Computed values

| compound | symmetry | theory | wire grid polariser extinction ratio (ER) at 248 nm [dB] | WGP transmittance T at λ = 248 nm [%] |
|---|---|---|---|---|
| double perovskite NiMnIn₂O₆ | - | Meep, on r2SCAN+U with the gap of HSE06 | 26.8 | 48 |
| BiMoSbO₆ | C2 | Meep, on r2SCAN with the gap of HSE06 | 14.8 | 56 |